Simulation summary

When BaCdLa₂O₅ [Immm, No. 71] (lattice parameters set to BaMgLa₂O₅ values) is calculated with PBEsol (remark: without LO-TO splitting), the highest zone-center phonon frequency is 942 cm⁻¹. We ran r2SCAN on Hg₄S₂SeTe [Cm, No. 8] (lattice parameters set to Cd₄S₂SeTe values) (remark: without LO-TO splitting) and found that its highest zone-center phonon frequency is 260 cm⁻¹. We ran HSE06 on BaSrIrGa [R3m, No. 160] (remark: without LO-TO splitting) and found that its highest zone-center phonon frequency is 200 cm⁻¹. When BiN₂F₅ [Immm, No. 71] ([010], [100] shear strain component = +2.4%) is calculated with PET-OMAD-S+D3(BJ) (machine-learned potential) (remark: without LO-TO splitting), the highest zone-center phonon frequency is 2378 cm⁻¹. When CuBSSe [Cc, No. 9] is calculated with SevenNet-l3i5 (machine-learned potential) (remark: without LO-TO splitting), the highest zone-center phonon frequency is 625 cm⁻¹. When TiAuB [P-3m1] is calculated with MACE-MPA-0 (machine-learned potential) (remark: without LO-TO splitting), the highest zone-center phonon frequency is 762 cm⁻¹. When SnSi₄Ge₂C [Pm, No. 6] is calculated with r2SCAN (remark: without LO-TO splitting), the highest zone-center phonon frequency is 747 cm⁻¹. We ran MACE-MPA-0 (machine-learned potential) on Ti₆GaO [R3̄, No. 148] (remark: without LO-TO splitting) and found that its highest zone-center phonon frequency is 469 cm⁻¹.